Calculated properties

When Hg₄Br₃Cl₃I₂ [Fmm2] is calculated with HSE06+D3(BJ) (remark: doubtful: the cell and its end members may not have kept one structure), the energy relative to the composition-weighted average of Hg₂Br₃I and Hg₂Cl₃I in their Pmm2 forms is 3.087 meV per atom.